Computed values

Y3GaSe4S2 in P1 by HSE06 hybrid DFT -> calculated electronic band gap 2.54 eV
Ti8SiC3 in R-3m, +2.4% biaxial strain in the (10-10) plane by r2SCAN meta-GGA -> density of states N(E) averaged over approximately EF ± 0.4 eV 0.678 states/eV per atom, strain-induced change in total energy 10.28 meV/atom, ⟨σ∥⟩ (tension positive) 4.594 GPa
TiSSe in I212121 by r2SCAN meta-GGA -> average electron effective mass 1.22 m_0
LaCrCl2F4 in I4/mmm, spins alternating (101) planes by PBEsol+U -> largest on-site spin moment 2.891 Bohr magnetons
higher manganese silicide Mn4Si7, -1.6% uniaxial strain along [001] by r2SCAN meta-GGA (remark: doubtful) -> average electron effective mass 1.56 m_0
PbFI, sheet, +2% uniaxial strain in its plane, at right angles to a shortest lattice vector by DFT-LDA (remark: without LO-TO splitting) -> ω_max(Γ) 345 1/cm
Hf3Ta2SbN6 in P3m1 by AM05 -> density of states N(E) averaged over approximately EF ± 0.4 eV 0.191 states/eV per atom
SiC in P-3m1 by HSE06 hybrid DFT (remark: doubtful) -> calculated direct band gap 3.718 eV [experiment: SiC (3C, F-43m): smallest direct gap = 6.0 eV (298 K)]